Computed values

- periodic bulk crystal of AgCl in Fm-3m, etch reaction AgCl(s) + CH4(g) → Ag(CH3)(g) + HCl(g): r2SCAN+rVV10 overall reaction energy per atom removed 3.99 eV
- periodic bulk crystal of ZrF₄ in C2/c, etch reaction ZrF4(s) + 3 CF3COOH(g) → ZrF(CF3COO)3(g) + 3 HF(g): rev-vdW-DF2//r2SCAN+rVV10 (remark: only r2SCAN+rVV10 has a lab check's verdict) overall reaction energy per atom removed 2.63 eV
- periodic bulk crystal of MgF₂ in P42/mnm, etch reaction MgF2(s) + DME(g) → MgF2(DME)(g) (DME = 1,2-dimethoxyethane): HSE06-D3(BJ)//r2SCAN+rVV10 (remark: only r2SCAN+rVV10 has a lab check's verdict) overall reaction energy per atom removed 2.55 eV
- periodic bulk crystal of MgO in Fm-3m, etch reaction MgO(s) + 2 HCl(g) + 2 NH3(g) → MgCl2(NH3)2(g) + H2O(g): RPBE//r2SCAN+rVV10 (remark: only r2SCAN+rVV10 has a lab check's verdict) overall reaction energy per atom removed -1.29 eV
- periodic bulk crystal of LaF₃ in P-3c1, etch reaction LaF3(s) + CO(g) → LaF3(CO)(g): r2SCAN+rVV10 overall reaction energy per atom removed 4.25 eV
- periodic bulk crystal of In₂O₃ in Ia-3, etch reaction 1/2 In2O3(s) + 3 H(Me2amd)(g) → In(Me2amd)3(g) + 1.5 H2O(g) (Me2amd = N,N'-dimethylacetamidinate): ωB97M-V//r2SCAN+rVV10 (remark: only r2SCAN+rVV10 has a lab check's verdict) overall reaction energy per atom removed 1.20 eV
- periodic bulk crystal of InF₃ in R-3c, etch reaction InF3(s) + 3 H2(g) → InH3(g) + 3 HF(g): r2SCAN+rVV10 overall reaction energy per atom removed 4.99 eV
- ZnF₂(110), reaction Zn* + 2 F* + Sn(acac)2(g) → Zn vacancy + ZnF(acac)(g) + SnF(acac)(g) at a top Zn atom (originally bonded to 5 F), in-plane supercell area: 1.65 nm2: HSE06-D3(BJ)//r2SCAN+rVV10 (remark: r2SCAN+rVV10 missed its lab check on which materials etch) overall reaction energy per atom removed 2.80 eV
- SrF₂(111), reaction Sr* + 2 F* + Sn(acac)2(g) → Sr vacancy + SrF(acac)(g) + SnF(acac)(g) at a top Sr atom (originally bonded to 7 F), in-plane supercell area: 1.29 nm2: HSE06-D3(BJ)//r2SCAN+rVV10 (remark: r2SCAN+rVV10 missed its lab check on which materials etch) overall reaction energy per atom removed 5.88 eV
- periodic bulk crystal of TiO₂ in P42/mnm, etch reaction TiO2(s) + 4 CH3COOH(g) → Ti(CH3COO)4(g) + 2 H2O(g): r2SCAN+rVV10 overall reaction energy per atom removed 0.33 eV
- fluorinated β-Ga₂O₃ (010) surface with an F coverage of 11.6 nm⁻², reaction Ga* + 3 F* + CH4(g) → Ga vacancy + GaF2(CH3)(g) + HF(g) at a top Ga atom (originally bonded to 3 F and 2 O), in-plane supercell area: 1.37 nm2: r2SCAN+rVV10 (remark: this method missed its lab check on which materials etch; the surface is metastable, as it has a lower form) overall reaction energy per atom removed 5.53 eV
- alpha-AlF₃ (011̄2) slab with one surplus AlF₃ formula unit on the surface, reaction Al* + 3 F* + Hhfac(g) → AlF2(hfac)(g) + HF(g) at the added Al atom (originally bonded to 5 F), in-plane supercell area: 1.92 nm2: RPBE//r2SCAN+rVV10 (remark: r2SCAN+rVV10 missed its lab check on which materials etch) overall reaction energy per atom removed 1.16 eV
- AlOF (amorphous), reaction Al* + 3 F* + 2 Ga(NMe2)3(g) → Al vacancy + AlF(NMe2)2(g) + 2 GaF(NMe2)2(g) at a top Al atom (originally bonded to 4 F and 2 O), 1.39 nm² cell of a rebuilt version of the surface: r2SCAN+rVV10 (remark: this method missed its lab check on which materials etch; one site of one small amorphous model) overall reaction energy per atom removed 6.13 eV
- CaF2(111), reaction Ca* + 2 F* + HCl(g) → Ca vacancy + CaFCl(g) + HF(g) at a top Ca atom (originally bonded to 7 F), 1.52 nm² cell: r2SCAN+rVV10 (remark: this method missed its lab check on which materials etch) overall reaction energy per atom removed 6.29 eV
- chlorinated monoclinic HfO2(-111), with 9.2 Cl per nm², reaction Hf* + 4 Cl* + 2 NH3(g) → Hf vacancy + HfCl4(NH3)2(g) at a top Hf atom (originally bonded to 4 O and 3 Cl), 1.31 nm² cell: ωB97M-V//r2SCAN+rVV10 (remark: not checked against measurements; includes the strain of a crowded layer; may include a rearrangement of the surface) overall reaction energy per atom removed -0.33 eV
- SnF₄(001), reaction Sn* + 4 F* + 3 CH4(g) → Sn vacancy + SnF(CH3)3(g) + 3 HF(g) at a top Sn atom (originally bonded to 6 F), in-plane supercell area: 1.65 nm2: HSE06-D3(BJ)//r2SCAN+rVV10 (remark: r2SCAN+rVV10 missed its lab check on which materials etch) overall reaction energy per atom removed 5.73 eV
- NiCl₂(101̄4) with one added NiCl₂ unit, reaction Ni* + 2 Cl* + PMe3(g) → NiCl2(PMe3)(g) at the added Ni atom (originally bonded to 4 Cl), in-plane supercell area: 1.44 nm2: rev-vdW-DF2//r2SCAN+rVV10 (remark: not checked against measurements; a structure isn't fully relaxed; another spin state is close in energy) overall reaction energy per atom removed -0.89 eV
- GaF3(01-12) with one added GaF3 unit, reaction Ga* + 3 F* + CH4(g) → GaF2(CH3)(g) + HF(g) at the added Ga atom (originally bonded to 6 F), 2.01 nm² cell: RPBE//r2SCAN+rVV10 (remark: r2SCAN+rVV10 missed its lab check on which materials etch) overall reaction energy per atom removed 1.44 eV
- fluorinated wurtzite ZnO(101̄0) with 11.9 F/nm², reaction Zn* + 2 F* + 2 Hhfac(g) → Zn vacancy + Zn(hfac)2(g) + 2 HF(g) at a top Zn atom (originally bonded to 4 F and 1 O), in-plane supercell area: 1.34 nm2: r2SCAN+rVV10 (remark: this method missed its lab check on which materials etch; a structure isn't fully relaxed; the surface is metastable, as it has a lower form) overall reaction energy per atom removed 1.43 eV
- HfF₄ (amorphous), reaction Hf* + 4 F* + SiBr4(g) → Hf vacancy + HfF3Br(g) + SiFBr3(g) at a top Hf atom (originally bonded to 6 F), in-plane supercell area: 1.39 nm2: rev-vdW-DF2//r2SCAN+rVV10 (remark: r2SCAN+rVV10 missed its lab check on which materials etch; one site of one small amorphous model) overall reaction energy per atom removed 1.96 eV
- (0001) surface of fluorinated α-Al₂O₃, 10.2 F atoms/nm², reaction Al* + 3 F* + 2 H(Me2amd)(g) → Al vacancy + AlF(Me2amd)2(g) + 2 HF(g) (Me2amd = N,N'-dimethylacetamidinate) at a top Al atom (originally bonded to 3 F and 3 O), 1.37 nm² cell of a rebuilt version of the surface: r2SCAN+rVV10 (remark: this method missed its lab check on which materials etch; the starting site has a lower form; the surface has many rebuilt forms, and lower ones may exist) overall reaction energy per atom removed 4.93 eV
- periodic bulk crystal of CoCl₂ in R-3m, etch reaction CoCl2(s) + 2 HI(g) → CoI2(g) + 2 HCl(g): RPBE//r2SCAN+rVV10 (remark: only r2SCAN+rVV10 has a lab check's verdict) overall reaction energy per atom removed 0.33 eV
- periodic bulk crystal of YF₃ in Pnma, etch reaction YF3(s) + TMEDA(g) → YF3(TMEDA)(g) (TMEDA = tetramethylethylenediamine): ωB97M-V//r2SCAN+rVV10 (remark: only r2SCAN+rVV10 has a lab check's verdict) overall reaction energy per atom removed 2.50 eV
- CuO (111) surface, no adsorbates, reaction Cu* + 2 HCOOH(g) → Cu vacancy holding 2 H + Cu(HCOO)2(g) at a top Cu atom (originally bonded to 3 O), in-plane supercell area: 1.39 nm2: rev-vdW-DF2//r2SCAN+rVV10 (remark: r2SCAN+rVV10 missed its lab check on which materials etch; another spin state is close in energy; its electronic state is in doubt; r2SCAN+rVV10 distorts this crystal's cell) overall reaction energy per atom removed 0.16 eV
- F-terminated m-ZrO₂(1̄11) (18.0 F nm⁻²), reaction Zr* + 4 F* + 2 HCOOH(g) → Zr vacancy + ZrF2(HCOO)2(g) + 2 HF(g) at a top Zr atom (originally bonded to already come out onto the surface, 6.4 Å from its site, and has 6 F), 1.33 nm² cell of a rebuilt version of the surface: RPBE//r2SCAN+rVV10 (remark: r2SCAN+rVV10 missed its lab check on which materials etch; the surface has many rebuilt forms, and lower ones may exist; the surface is metastable, as it has a lower form) overall reaction energy per atom removed 1.78 eV
- BaF₂(111), reaction Ba* + 2 F* + Al(CH3)3(g) → Ba vacancy + BaF(CH3)(g) + AlF(CH3)2(g) at a top Ba atom (originally bonded to 7 F), in-plane supercell area: 1.48 nm2: r2SCAN+rVV10 (remark: this method missed its lab check on which materials etch) overall reaction energy per atom removed 6.73 eV
- β-ZrF4(100) with one added ZrF4 unit, reaction Zr* + 4 F* + PMe3(g) → ZrF4(PMe3)(g) at the added Zr atom (originally bonded to 6 F), 1.54 nm² cell: RPBE//r2SCAN+rVV10 (remark: not checked against measurements) overall reaction energy per atom removed -0.72 eV
- bulk SnO2 in P42/mnm, etch reaction SnO2(s) + 4 CH3OH(g) → Sn(OCH3)4(g) + 2 H2O(g): r2SCAN+rVV10 overall reaction energy per atom removed 2.14 eV
- bulk copper in Fm-3m, etch reaction Cu(s) + HCl(g) + NH3(g) → CuCl(NH3)(g) + 0.5 H2(g): RPBE//r2SCAN+rVV10 (remark: only r2SCAN+rVV10 has a lab check's verdict) overall reaction energy per atom removed -0.06 eV
- periodic bulk crystal of ScF₃ in Pm-3m, etch reaction ScF3(s) + 2 HCOOH(g) → ScF(HCOO)2(g) + 2 HF(g): HSE06-D3(BJ)//r2SCAN+rVV10 (remark: only r2SCAN+rVV10 has a lab check's verdict) overall reaction energy per atom removed 3.23 eV
- periodic bulk crystal of ZnCl₂ in Pna21, etch reaction ZnCl2(s) + N2H4(g) → ZnCl2(N2H4)(g): ωB97M-V//r2SCAN+rVV10 (remark: only r2SCAN+rVV10 has a lab check's verdict) overall reaction energy per atom removed 0.55 eV
- F-terminated m-ZrO₂(1̄11) (18.0 F nm⁻²), reaction Zr* + 4 F* + Si(CH3)3(OCH3)(g) → Zr vacancy + ZrF3(OCH3)(g) + SiF(CH3)3(g) at a top Zr atom (originally bonded to already come out onto the surface, 6.4 Å from its site, and has 6 F), 1.33 nm² cell of a rebuilt version of the surface: RPBE//r2SCAN+rVV10 (remark: r2SCAN+rVV10 missed its lab check on which materials etch; the surface has many rebuilt forms, and lower ones may exist; the surface is metastable, as it has a lower form) overall reaction energy per atom removed 0.70 eV